The (110) surface of GaAlSb2 (space group Pca21) (10.6 Å film) was studied in HSEsol (remark: doubtful: it includes the strain energy of another functional's geometry), where its surface formation energy equals 0.81 J/m2.
Ti₄NbN₄(100) surface (space group I4/m, tetragonal) (film 10.0 angstroms in thickness) was studied in r2SCAN+rVV10, where its surface formation energy equals 2.73 J/m2.